First-principles data

In the lab, SnS2 (P-3m1) shows an electron affinity of 4.24 eV. Calculations on a 2D sheet of 4H-SnS2 (thickness of 3 layers) with PBE+D3 yield an electron affinity χ of 5.50 eV.